Formula, Space group, Method, Result
monoclinic Ga₆AgBa₄AsSe₁₀S₆, "Pm, No. 6", r2SCAN meta-GGA, calculated density 4.45 g/cc; E_coh 3.83 eV atom⁻¹
monoclinic Al₃O₅H, "Cc, No. 9", r2SCAN meta-GGA, calculated density 3.75 g/cc; signed distance to the hull of all other phases (positive above) 38 meV atom⁻¹; E_coh 5.94 eV atom⁻¹
orthorhombic GaAgTeSe, "I2₁2₁2₁, No. 24", r²SCAN+rVV10, calculated density 5.85 g/cc; signed distance to the hull of all other phases (positive above) 14 meV atom⁻¹; E_coh 3.23 eV atom⁻¹
tetragonal Sc₃Y₄S₈, "I4/mmm, No. 139", DFT (PBEsol), calculated density 4.07 g/cc; signed distance to the hull of all other phases (positive above) 29 meV atom⁻¹; DOS at the Fermi level 0.37 per eV per atom